| Formula | Symmetry | Method | Remark | Enthalpy of mixing ΔH_mix from the Cm end members Ga₂AsI and Al₂AsI [meV atom⁻¹] |
|---|---|---|---|---|
| Al₂Ga₄As₃I₃ | Cm, monoclinic | PET-OMat-S (machine-learned potential) | doubtful: it includes the strain energy of another functional's geometry | -6.258 |